DFT results

LAK on r2SCAN geometries run on amorphous indium zinc oxide with an atomic In:Zn ratio of 1:3, Zn atom (bonded to 4 O at 1.93 to 2.08 Å), quenched structure 2, no defects (remark: such values missed their lab check; a learned potential made the glass; the sign means little, as η is near 1) finished: nuclear quadrupole coupling constant C_Q of ⁶⁷Zn = -21.3 MHz
HSE06 (relaxed in HSE06) run on vacant O site in amorphous In–Ga–Zn oxide (In:Ga:Zn = 1:4:1), sample size 32 (sites that can act as electron traps), Fermi level at EC (remark: a learned potential made the glass; not checked against measurements) finished: site fraction with stable q = 0 = 69 %, site fraction with stable q = +2 = 31 %
r2SCAN meta-GGA run on monoclinic ZrO2 (P21/c, No. 14), Ge–vacancy complex (Ge_Zr–V_O), defect charge +2, O site with CN = 3, host d(O–Zr) = 2.05–2.16 Å finished: q_Bader(O) for one atom 1.5 Å from the defect center = -1.35 e, q_Bader(O) for one atom 1.7 Å from the defect center = -1.32 e, q_Bader(O) for one atom 2.0 Å from the defect center = -1.31 e, q_Bader(O) for one atom 2.7 Å from the defect center = -1.30 e, q_Bader(Zr) for one atom 2.7 Å from the defect center = 2.63 e, q_Bader(Zr) for one atom 2.8 Å from the defect center = 2.65 e
ωB97M-V//ωB97X-D3(BJ) run on gaseous CoCl2Br, name: bromodichlorocobalt finished: Co 3d AO contribution to the excess-electron MO (optimized anion) = 87 %, Cl 3p AO contribution to the excess-electron MO (optimized anion) = 12 %, RMS orbital radius of the additional electron in the relaxed negative ion = 1.1 Å
PBEsol ΔSCF on r2SCAN+rVV10 geometries run on NH2- and NH-covered beta-phase Si3N4(0001) (6.0 and 6.0 per nm², respectively), O atom (in a molecule with no bond to the surface; bonded to C; accepting an H bond from N) of intact adsorbed HCOOH, coverage = 0.67/nm2 (remark: not checked against measurements) finished: ΔBE(O 1s) vs. O bonded to C in HCOOH(g) = -2.63 eV
rev-vdW-DF2 run on clean α-Al2O3(0001) surface, ordered monolayer of the phosphonic acid C8H19O3P (R-PO(OH)2 → RPO3H* + H*, R = octyl, H* on a surface anion), 5.11 molecules per square nanometre, with 1 in the computational cell (remark: protons moved, so the layer isn't quite the equation's product; includes a rearrangement of the surface) finished: tail gauche bond count = 0 per cell, ⟨N_bonds⟩ (molecule–surface) = 3 per molecule, average length of the bonds between the molecule's oxygen and surface aluminum = 1.84 Å
PBEsol + Boltzmann transport with a constant mean free path run on L12 Pt3Sn (Pm-3m), r2SCAN structure (remark: not checked against measurements; the lattice has imaginary phonons at 295 K in one or more functionals) finished: three-axis-averaged transverse orbital Δρ/ρ(0) at Bℓ = 100 T nm (ℓ the mean free path) = 0.84 %, three-axis-averaged transverse orbital Δρ/ρ(0) at Bℓ = 1000 T nm (ℓ the mean free path) = 41 %, orbital magnetoresistance with field parallel to current (average of three axes, B times mean free path = 100 T nm) = 0.095 %, orbital magnetoresistance with field parallel to current (average of three axes, B times mean free path = 1000 T nm) = 1.6 %
HSE06 hybrid DFT run on wz-ZnO with La and compensating vacancies on 4.17% and 2.08% of the cation lattice sites, respectively, zero stress, one Zn45La2O48 special quasirandom structure (SQS) (remark: not checked against measurements) finished: static dielectric tensor component ε11 = ε22 at constant strain (3 ∥ c) = 9.38, static dielectric tensor component ε33 at fixed strain = 10.06
HSE06 on r2SCAN geometries (VASP) run on GaAs (F-43m, No. 216), N on As's site at the intrinsic stacking fault on (111), net charge 0, measured from its energy on the bulk site (remark: not checked against measurements) finished: relative energy of the site in a hexagonally stacked layer 0.4 Å from the fault centre towards the anion-terminated face = 0.018 eV, relative energy of the site with local hexagonal stacking 2.9 Å from the fault midplane on the cation-face side = 0.016 eV, site energy E_site in cubic (ABC) stacking at a distance of 3.7 Å from the central plane of the fault in the anion-face direction = 0.009 eV
transition-state theory on ωB97M-V//r2SCAN+rVV10 run on α-cristobalite SiO2(101) with single silanols (one OH per surface Si) at 4.9 per nm², reaction O-W(NtBu)2(NMe2)* + H2O → O-W(NtBu)2(OH)* + HNMe2 (co-reactant's ligand exchange; following O-H* + W(NtBu)2(NMe2)2 → O-W(NtBu)2(NMe2)* + HNMe2; the grafted W is bonded to one O of the surface), cell cross-section 1.63 nm² parallel to the surface (remark: r2SCAN+rVV10 missed its lab check on barriers; the products lie above the transition state) finished: lg(k/s⁻¹), adsorbed state → TS, at 300 °C = 6.8, lg(k/s⁻¹), adsorbed state → TS, at 400 °C = 7.5
HSE06 hybrid DFT run on GaSb-I, substitutional B on the Sb site (B_Sb), net charge -2 e finished: on-site IFC of B (isotropic) = 11.8 eV/Å²
r2SCAN-D4//PBE0-D3(BJ) run on the gas-phase reaction SiH2(NHtBu)2 → SiH(NHtBu)2 + H finished: bond dissociation enthalpy at 298 K = 370.8 kJ mol⁻¹